DFT results

formula  space group  case  theory  result
YAgMo2O8  #12  p-type conduction  HSE06+SOC  highest power factor over relaxation time (300 K) 12 ×10¹⁰ W/(m K² s); highest power factor over relaxation time (600 K) 18 ×10¹⁰ W/(m K² s); highest power factor over relaxation time (900 K) 19 ×10¹⁰ W/(m K² s)
K5La4Si4O16F  #82  -  HSE06  electronic permittivity 2.98; refractive index 1.73; birefringence 0.003; reflectance below the gap 0.071; electronic polarisability 41.2 Å³ per formula unit